Computed values

Compound, Space group, Case, Method, Remark, Result
InGaZnO4 quenched into the amorphous state at 3 K ps⁻¹, -, "O atom (bonded to 2 In and 1 Ga; 2.53 Å from the defect) at interstitial H (charge -1; as a hydroxyl; nearest metals Ga at 2.3 Å, Ga at 2.5 Å, In at 2.7 Å, In at 2.9 Å and Ga at 2.9 Å)", r²SCAN, "such values missed their lab check; a learned potential made the glass; it may ionize in a larger cell; metals trap two of the electrons, and in HSE06 such forms are almost never as stable as charge +1; includes a lasting rearrangement of the glass", ¹⁷O NMR quadrupolar coupling parameter C_Q 5.02 MHz; EFG tensor asymmetry 0.62
"Al-doped Rh(110) (one substitutional dopant, site 1.2 Å below the surface)", -, -, rev-vdW-DF2, this method missed its lab check on pure metals, "substitutional formation energy E_form (Al supplied by solid aluminum, Rh removed to solid rhodium) -2.09 eV"
GaEt3 adsorbed on a free sheet of graphene, -, "undissociated, 0.77 molecules/nm²", r2SCAN+rVV10, -, "Q_Bader(adsorbate), net -0.01 e; ΔWF on adsorption 0.08 eV"
amorphous 1:3:2 indium-gallium-zinc oxide, -, "O atom (bonded to 3 Ga and 1 Zn; 2.67 Å from the defect) at an O vacancy holding one H (charge -1; as H on metal; the missing O was bonded to 1 Ga and 3 Zn; nearest metals Ga at 1.6 Å, Zn at 1.6 Å, Ga at 2.0 Å, Ga at 3.2 Å and Ga at 3.3 Å)", HSE06 on r2SCAN geometries, "such values missed their lab check; a learned potential made the glass; it may ionize in a larger cell; metals trap two of the electrons, and in HSE06 such forms are almost never as stable as charge +1", ¹⁷O NMR quadrupolar coupling parameter C_Q -2.35 MHz
CH2NH2* → CH2NH* + H* on the Si-terminated NbSi2(10-12) surface, -, -, RPBE//rev-vdW-DF2, -, energy barrier for the surface reaction from the adsorbed initial state 1.35 eV
reaction Ti(CH3CH(CH2)CH3)I3* + H* → TiI3* + CH3CH(CH3)CH3* on Al-terminated γ-TiAl(110), -, -, harmonic transition-state theory on r2SCAN+rVV10//rev-vdW-DF2, "the same calculation in rev-vdW-DF2 missed its lab check on barriers; the energy of spin polarization is rev-vdW-DF2's; a lower path, on which other bonds change too, may exist; the slab's lower magnetic state isn't used", "log10 of the forward rate coefficient in s⁻¹ per surface site at 200 °C, for unit coverages of the reactants -2.9; log10 of the forward rate coefficient in s⁻¹ per surface site at 300 °C, for unit coverages of the reactants 0.1; log10 of the forward rate coefficient in s⁻¹ per surface site at 400 °C, for unit coverages of the reactants 2.3; log10 kb (s⁻¹ per site, unit coverages) at 300 °C -2.5"
cubic Cu, "Fm-3m, No. 225", "hop of a single Ge impurity into an adjacent Cu vacancy, 2.53 Å hop along (0, 0.5, 0.5) in fractional coordinates", r2SCAN + a wind-force scattering model, this method missed its lab check, "K (= Z*w·ρ, j ∥ jump direction, negative along the electron flow) -315 uOhm cm"
baddeleyite-type HfO2, -, "point defect La_Hf, defect charge -1, conc. 1E20 cm-3, temp. 300 K, relaxation-time approx., w/o free-carrier scattering", PBEsol (partly with r2SCAN force constants) + T-matrix and Boltzmann transport, the same calculation in r2SCAN missed its lab check on dopants that give free carriers; the defect's scattering is probably a little low; the host's anharmonic force constants fit less well than usual, frequency below which phonons contribute 50% of κL 2.1 THz; phonon MFP at 50% thermal conductivity accumulation 38 nm
SiH2(NMe2)2 adsorbed on bare C54-TiSi2(001), -, "undissociated, 0.64 molecules/nm²", optB88-vdW, "not checked against measurements; the thin slab distorts; the surface is metastable, as it has a lower form", adsorbate binding energy Eb (more negative = stronger binding) -1.98 eV
[Si(OH)3(H2O)2]+ in aqueous media, -, "trigonal-bipyramidal geometry, singlet state", B3LYP-D4/C-PCM with 12 explicit outer waters, -, average silicon–hydroxide bond distance 1.654 Å; Si–water bond distance (avg.) 1.867 Å; mean count of donated hydrogen bonds to outer-sphere water 6.7; avg. no. of H-bonds accepted from outer H₂O 3.3
a-GaZnO (Ga:Zn = 2:1), -, "Zn atom (neighbours O at 1.99, 2.02, 2.03, 2.16 and 2.16 Å; nearest metal Ga at 3.02 Å), pristine, quenched model 1", HSE06 ΔSCF on r2SCAN geometries, not checked against measurements; a learned potential made the glass, zinc 2p core-level binding energy minus its mean value in the film without defects -0.07 eV
clean rutile TiO2(110) surface, -, "etch step *Ti + *OH + HCl(g) → *Ti-Cl + H2O(g) (HCl turning OH into H2O; once the site has reacted with 1 HCl), surface unit cell of 1.15 nm²", RPBE//r2SCAN+rVV10, not checked against measurements; a better way to the gas may need less; sensitive to the slab's thickness, product desorption energy 0.83 eV
β-Si3N4, "P63/m, No. 176", "point defect Er_Si, in the q = -1 charge state", HSE, its small supercell probably lowers the symmetry, Er–N interatomic distance (2 closest N neighbours) 2.08 Å; stretching force constant between erbium and each of its 2 nearest nitrogen atoms 16.5 eV/Å²; distance between Er and its 3rd closest N neighbor 2.08 Å; Er–N stretching force constant for the 3rd nearest N atom 15.7 eV/Å²; 4th shortest Er–N interatomic distance 2.10 Å; k_stretch(Er–N) for the 4th nearest N 14.6 eV/Å²
1L-GeS in the SnS-type phase, -, "-2% uniaxial armchair strain, no in-plane Poisson relaxation, optimization started from the polar phase", GGA-PBEsol, not checked against measurements, VBM energy with the top-side vacuum level set to zero -4.469 eV; CBM energy referenced to the top-surface vacuum level -3.304 eV
*IrH(PF3) → *Ir(PF3) + *H on the Al/Ir-terminated IrAl(110) facet, -, -, RPBE//rev-vdW-DF2, this method puts whole depositions too far uphill, "surface reaction energy ΔE, each adsorbate in its own cell 0.16 eV"
amorphous 2:2:1 indium-gallium-zinc oxide, -, "In atom (neighbours O at 2.10, 2.12, 2.13 and 2.19 Å; H at 1.81 Å; nearest metal Zn at 3.11 Å; 1.81 Å from the defect) at interstitial H (charge -1; as H on metal; nearest metals In at 1.8 Å, Ga at 1.9 Å, Zn at 3.3 Å, In at 3.4 Å and In at 3.4 Å)", r²SCAN, "not checked against measurements; a learned potential made the glass; usually not the lowest form at this charge; includes a lasting rearrangement of the glass; without the cell's charged background, about 0.2 eV higher per unit of positive charge; with the core hole its sign may differ", "In 1s binding energy shift in the initial-state approximation, relative to the In mean in the pristine film 0.02 eV; ΔEB(In 1s, initial state) with respect to the same site in the defect-free cell 0.22 eV"
product complex of the vapor-phase ligand redistribution SiF4 + Al(C2H5)3 → SiF3CH2CH3 + Al(C2H5)2F, -, S = 0, r2SCAN-D4//ωB97X-D3(BJ), not checked against measurements, "enthalpy minus the summed enthalpies of the isolated reactants, all at 298 K -124.1 kJ/mol"
"atomic Cl adsorbed on fluorinated wurtzite ZnO(0001), with 5.6 bridging F per nm²", -, surface concentration 0.92E14 cm-2, rev-vdW-DF2//r2SCAN+rVV10, "not checked against measurements; a self-trapped state could be lower; the gap nearly closes, so it's sensitive to the cell and method; the slab has an unscreened polarization field; a bond of the surface opens", adsorbate binding energy Eb (more negative = stronger binding) -1.94 eV; Ead referenced to 0.5 Cl2 -0.53 eV
polar Pca2₁ phase of HfO2 with 6.25 cat.% Si, -, "(111) thin film under 0% biaxial strain, one quasirandom Hf30Si2O64 supercell", GGA-PBEsol, not checked against measurements, "one third of the trace of the static dielectric tensor at fixed strain 24.8; εzz^S (static, z along the film normal) 25.6; one third of the trace of the optical dielectric tensor 5.04; static relative permittivity εr along the long axis a at constant strain 19.7; b-axis static k value at fixed strain 27.9; low-frequency dielectric constant along [001], the polar axis, at constant strain 26.8"
Al5W, P6322, "randomly placed W vacancies, 6.2 per 100 lattice sites, or 38% of the W sites", r2SCAN on PBEsol geometries, -, approx. Al share of PDOS(EF) 48 %; approx. W share of PDOS(EF) 52 %
the aqueous oxidation of the Si-Si bond of SiH2(OH)-SiH2SiH3 (a cluster model of silicon) by H2O2, -, "3 further explicit waters, etchant at 1 mol/L, multistep oxidation", PBE0-D3(BJ)/SMD//B3LYP-D4, this method missed its lab check; the change with temperature is unreliable, per-bond log10 TST rate (rate in s⁻¹) for 1 M etchant at T = 80 °C -2.4
amorphous SiOCN with 11% H (modelled as Si40O40N18C10H14), -, "one CO2 molecule, at one cell's lowest site, centred 2.93 Å from the nearest atom of the undisturbed glass, closest contact O to H 2.40 Å", r2SCAN on r2SCAN+rVV10 geometries, "not checked against measurements; the glass is a bond-switching model; for the intact gas, which may also react with the glass", "solution energy (relative to the free gas, negative if bound) -0.24 eV"
"(100) face of Cu2O with 5.6 bridging OH groups per square nanometer, as a model of natively oxidized copper, against amorphous SiO2 with 4.1 OH groups per square nanometer", -, "initial uptake of dichlorobis(cyclopentadienyl)hafnium with no inhibitor, gas-phase precursor at a pressure of 10 Pa", transition-state theory on r2SCAN+rVV10 (no better than guessing on published processes), "this method missed its lab check on sticking probabilities; first steps on ideal surfaces, not a film's selectivity; one patch of a glass that a learned potential made; the reference surface relaxed to a lower form; the slab has a lower form; this approach missed its lab check on selectivity; uptake on SiO2 may be too low", "log10 of the uptake rate ratio, surface-oxidized Cu versus SiO2, 250 °C 2.9; log10 of the uptake rate ratio, surface-oxidized Cu versus SiO2, 350 °C 3.2"
gas-phase electron-impact dissociative ionization Co(CO)2(NO)(N2) + e⁻ → CO⁺ + Co(CO)(NO)(N2) + 2e⁻, -, -, PBE0-D3(BJ)//ωB97X-D3(BJ), not checked against measurements, 0 K thermochemical limit for the reaction 15.35 eV
"Si(100)-(2×1), with one H on each dimer atom", -, "reaction Si-H* + Hf(MeCp)2Me2 → Si-Hf(MeCp)2Me* + CH4 (Hf(MeCp)2Me2 = dimethylbis(methylcyclopentadienyl)hafnium), 1.18 nm² cell, gas at 10 Pa", transition-state theory on HSE06-D3(BJ)//r2SCAN+rVV10, r2SCAN+rVV10 missed its lab check on sticking probabilities; crowded by its periodic images, Arrhenius parameter Ea for the rate constant from the adsorbed state at 250 °C 0.98 eV; log10(k/s⁻¹) from the adsorbed state at 250 °C 2.3
clean Si(001)-2x1 with its in-plane lattice constant changed by +1.5%, -, "reaction As (second layer) + Si (top layer) → As (top layer) + Si (second layer) (direct exchange between the top two layers; the two bonded atoms swap places directly, with no adatom or vacancy to help), surface cell area 2.44 nm²", r2SCAN+rVV10, a bare dimer is flat rather than buckled in some state; on this stretched face a flat dimer may be lower, ZPE contribution to the reaction energy ΔE 0.02 eV
an isolated pair of neutral Mg and Ar atoms, -, "lowest electronic state found, relative to the separate atoms", scalar-relativistic Hartree-Fock, not checked against measurements, E_int at R = 1.5 Å 11.77 eV; E_int at R = 1.6 Å 8.290 eV; E_int at R = 1.8 Å 4.350 eV; E_int at R = 2 Å 2.515 eV; E_int at R = 2.2 Å 1.596 eV; E_int at R = 2.4 Å 1.078 eV
the reaction NHNH* → 2 NH* on Hf/N-terminated HfN(100), -, -, harmonic transition-state theory on optB88-vdW//rev-vdW-DF2, the same calculation in rev-vdW-DF2 missed its lab check on barriers; the program warned about an electronic state, "log₁₀ of the forward rate constant kf (s⁻¹) at 200 °C 2.8; log₁₀ of the forward rate constant kf (s⁻¹) at 300 °C 4.6; log₁₀ of the forward rate constant kf (s⁻¹) at 400 °C 5.9; log10 kb (s⁻¹ per site, unit coverages) at 300 °C -2.7; base-10 logarithm of the reactive sticking coefficient at 300 °C 0.0"
amorphous 1:1:2 indium-gallium-zinc oxide, -, "Zn atom (neighbours O at 2.02, 2.06, 2.11 and 2.16 Å; H at 1.76 Å; nearest metal In at 2.98 Å; 1.76 Å from the defect) at an O vacancy holding two H (charge +1; as two H on metals; the missing O was bonded to 1 In and 3 Zn; nearest metals Zn at 1.8 Å, Zn at 2.1 Å, In at 2.1 Å, Zn at 2.6 Å and Zn at 3.5 Å)", HSE06 on r2SCAN geometries, a learned potential made the glass; the isotropic part lacks core polarization; this form is never the stable one in HSE06, zinc-67 isotropic hyperfine constant 8.4 MHz; ⁶⁷Zn HFC tensor principal value of least magnitude 1.0 MHz; ⁶⁷Zn HFC tensor principal value of intermediate magnitude 4.6 MHz; largest-magnitude principal value of the ⁶⁷Zn hyperfine tensor 19.7 MHz
α-quartz SiO2, -, "P_Si–V_O center, charge -1, C1 symmetry, local vibrational mode: the 2nd highest of 2, mostly of atoms other than the defect's P, in a phonon gap", HSE06 at r2SCAN's lattice, "its lab check passed, but had no case like this; may lie within the host's longitudinal optical band", harmonic vibrational frequency 926 cm-1
gas-phase dissociative ionization e⁻ + SnMe3(dmp) → SnMe2(dmp)⁺ + CH3 + 2 e⁻, -, dmp: 3-dimethylaminopropyl, B2GP-PLYP-D3(BJ)//ωB97X-D3(BJ), not checked against measurements, 0 K thermochemical limit for the reaction 7.20 eV
SiIN(C(CH3)(NCH(CH3)2))(CH(CH3)2)* → SiN(C(CH3)(NCH(CH3)2))(CH(CH3)2)* + I* on Si-terminated NiSi2(111), -, -, r2SCAN+rVV10//rev-vdW-DF2, not checked against measurements, "surface reaction energy ΔE, each adsorbate in its own cell -0.34 eV"